tetragonal La2MnNi9 [P4/mmm, no. 123] was studied in DFT (r2SCAN), where its net magnetization equals 0.44 T and its degree of spin polarisation at the Fermi energy equals -52 %.

orthorhombic USI3 [Imma, no. 74] was studied in r2SCAN+rVV10, where its net magnetization equals 0.058 T.

Within DFT (r2SCAN), Ti2MnRu [P4/mmm] is found to have a net magnetization of 0.14 T and a degree of spin polarisation at the Fermi energy of -69 %.

Within r2SCAN+U, orthorhombic KHg2CoO4 [I222, no. 23] is found to have a net magnetization of 0.36 T.

Sc8CoAl2 [Immm] was studied in DFT (r2SCAN), where its net magnetization equals 0.16 T and its degree of spin polarisation at the Fermi energy equals 10 %.

cubic Au2MnAl [Fm-3m, no. 225] was studied in DFT (r2SCAN), where its net magnetization equals 0.75 T and its degree of spin polarisation at the Fermi energy equals -31 %. In the lab, it shows a saturation magnetisation of 0.406 T (0 K).

Within DFT (r2SCAN), Co5Al [Cmmm] is found to have a net magnetization of 1.52 T and a degree of spin polarisation at the Fermi energy of -65 %.

Within DFT (r2SCAN), tetragonal TiV2Co9 [P4/mmm, no. 123] is found to have a net magnetization of 0.57 T and a degree of spin polarisation at the Fermi energy of -93 %.

Within r2SCAN+U, triclinic Mn23FeO32 [P-1, no. 2] is found to have a net magnetization of 0.35 T.

Within DFT (r2SCAN), tetragonal ordered Ba0.75Sr0.1875Ca0.0625 [P4/mmm, no. 123] is found to have a net magnetization of 0.009 T and a degree of spin polarisation at the Fermi energy of 25 %.

cubic HfCoNiIn [F-43m, no. 216] was studied in DFT (r2SCAN), where its net magnetization equals 0.37 T and its degree of spin polarisation at the Fermi energy equals 48 %.

Within DFT (r2SCAN), CoRh5Al4 [P4/mmm] is found to have a net magnetization of 0.27 T and a degree of spin polarisation at the Fermi energy of -60 %.

Within r2SCAN+rVV10, trigonal Li2PaBr6 [P-31c, no. 163] is found to have a net magnetization of 0.045 T.

cubic InPuF6 [Fm-3m, no. 225] was studied in DFT (r2SCAN), where its net magnetization equals 0.35 T.

La3Zn4In2 [C2/m] was studied in DFT (r2SCAN), where its net magnetization equals 0.062 T and its degree of spin polarisation at the Fermi energy equals 32 %.

triclinic K2PuCl4F2 [P-1, no. 2] was studied in r2SCAN+U, where its net magnetization equals 0.20 T.

monoclinic Ba6AgN2 [C2/m, no. 12] was studied in r2SCAN+rVV10, where its net magnetization equals 0.009 T and its degree of spin polarisation at the Fermi energy equals -33 %.

Within DFT (r2SCAN), tetragonal HfNbNi2Si4 [P4mm, no. 99] is found to have a net magnetization of 0.13 T and a degree of spin polarisation at the Fermi energy of 11 %.

trigonal BaCdNiF6 [P-31c, no. 163] was studied in r2SCAN+U, where its net magnetization equals 0.16 T.

Within DFT (r2SCAN), Fe13Si2 [P-1] is found to have a net magnetization of 2.19 T and a degree of spin polarisation at the Fermi energy of -30 %.

Within r2SCAN+U, tetragonal CrTiSnO6 [P4_2nm, no. 102] is found to have a net magnetization of 0.24 T.

tetragonal Zr2FeZn [P4/mmm, no. 123] was studied in DFT (r2SCAN), where its net magnetization equals 0.073 T and its degree of spin polarisation at the Fermi energy equals -3 %.

CaScNi10 [Pmmm] was studied in DFT (r2SCAN), where its net magnetization equals 0.33 T and its degree of spin polarisation at the Fermi energy equals -60 %.

trigonal LiBaPuBr6 [P-31c, no. 163] was studied in r2SCAN+U, where its net magnetization equals 0.18 T.